crystal & symmetry & system & theory & remark & result \\
\hline
the gas-phase dissociation SiH2(OSiH3) → SiH2 + SiH3O & - & - & B2GP-PLYP-D3(BJ)//ωB97X-D3(BJ) & not checked against measurements & 0 K bond dissociation energy 4.62 eV \\
LiAl & Fd$\bar{3}$m & single Al self-diffusion hop by the vacancy mechanism, jump vector (-0.25, 0.25, 0.25) in fractional coordinates, jump length 2.75 Å & PBEsol + a wind-force scattering model & the same calculation in r2SCAN missed its lab check; may be far off, as the crystal has few carriers & electron-wind coefficient K = Z*$_{wind}$ ρ for current along the jump (negative for a push along the electron flow) -245 μΩ-cm \\
bare (110) face of RuAl & - & C atom (bonded to 2 H and C, and to 2 Ru of the surface) of intact adsorbed C2H4, 1.00 nm⁻² coverage & PBEsol ΔSCF on r²SCAN+rVV10 geometries & its lab check passed, but had no case like this & C 1s core-level binding energy (CLBE, Fermi-level reference, aligned to one measured peak) 284.58 eV \\
aqueous conversion of [Ta(C4H4O6)(OH)3(H2O)] (distorted octahedral, singlet, ligand bound by 1 alcohol O and 1 carboxyl O, protonated at alcohol O and carboxyl O) to [Ta(C4H3O6)(OH)2(H2O)] (octahedral, singlet, ligand bound by 1 alcohol O and 2 carboxyl O, protonated at alcohol O) & - & balanced by liquid water; ligand, in any protonation state: L-tartrate & LC-ωPBE-D3(BJ)/SMD//B3LYP-D4 with no outer waters & not checked against measurements & standard ΔG at 25 °C 32.2 kJ mol⁻¹ \\
TiN & Fm$\bar{3}$m & substitutional Pt on the Ti site at the maximum of the generalized stacking fault energy (GSFE) curve for 1/2[1$\bar{1}$0] slip on the (110) plane & PBEsol on r²SCAN geometries & not checked against measurements; a lower structure may be missing & E$_{seg}$ at the site nearest the fault plane, negative for binding -2.156 eV; minimum segregation energy among sites near the fault, negative if attractive -2.565 eV \\
SnH$_{2}$⁺ (weakly bound cluster of fragments) + C$_{2}$H$_{4}$ + 2e⁻ product channel of electron collisions with SnH$_{2}$(C$_{2}$H$_{4}$) in the gas phase & - & - & ωB97M-V//ωB97X-D3(BJ) & not checked against measurements & thermochemical threshold at 0 K 8.23 eV \\
oxygen vacancy in amorphous mixed In–Zn oxide, metal ratio In:Zn = 2:1 & - & N = 168 atoms, sample 5, E$_{F}$ − E$_{CBM}$ = 0, with respect to ½O$_{2}$ & HSE06 (relaxed in HSE06) & a learned potential made the glass; not checked against measurements; corrected for the glass's own relaxation & combined formation (lowest) and long-range migration energy, E$_{f}$ + E$_{b}$, in the +2 charge state 2.32 eV \\
wurtzite Al0.75Sc0.25N with B on 8.33% of the cation sites & - & (0001) film at +3% biaxial strain, one quasi-random Al32Sc12B4N48 cell & GGA-PBEsol & the same calculation in r2SCAN+rVV10 missed its lab check & ε$_{∞}$,⊥ 5.41; ε$_{∞}$,∥ 5.68 \\